Calculated properties

Q: What does r2SCAN give for YbBe2Si2 (space group I4/mmm)?
A: The density is 5.72 g/cm³, the energy above competing phases is 28 meV/atom, the cohesive energy is 4.14 eV/atom and the states at Fermi level is 0.24 per eV per atom.

Task: estimate the PBEsol result for PdCu$_2$ (space group I4/mmm).
Answer: density 10.40 g/cm³ and states at Fermi level 0.29 per eV per atom